| crystal | symmetry | system | functional | remark | result | measured |
|---|---|---|---|---|---|---|
| CaAuRuSi₂ | I4̄m2 | - | HISS | - | C33 244.6 GPa; C44 88.18 GPa; ν_H 0.229; longitudinal wave speed c_L in a polycrystal 5.816 km/s; transverse acoustic velocity v_T in polycrystalline form 3.450 km/s; Debye characteristic temperature from elastic data 442.4 K | - |
| BaLa₂Ir | R3m | - | LDA | - | electronic DOS in a window of about ±0.2 eV centered on the Fermi energy 0.994 states/eV per atom; average v_F 2.909 10⁵ m/s | - |
| Bi₂Se₃ | P3̄m1 | - | LDA | - | theoretical VBM–CBM gap 0.15 eV | Bi2Se3 (tetradymite, R-3m): band gap = 0.27 eV (298 K) |
| Na₄H₂O₂BrCl | Pm | - | AFQMC | - | E_coh 3.420 eV/atom | - |
| In₃Ga₂Sb₃Te₃ | Pmm2 | - | HLE16 | doubtful: the gap is so narrow that the bands may be crossed or inverted | theoretical VBM–CBM gap 0.05 eV | - |
| BeZn₅Se₆ | P3m1 | - | r2SCAN | - | theoretical lowest direct bandgap 2.151 eV | - |
| La₂Pt₂Al | Immm | lattice parameters set to La₂Ni₂Al values | HSE06 | - | theoretical VBM–CBM gap 0.00 eV | - |
| ordered TiS₀.₅Se₀.₅Te | Pm | - | HSE06+D3(BJ) | - | cell volume per atom 21.9 Å^3/atom | - |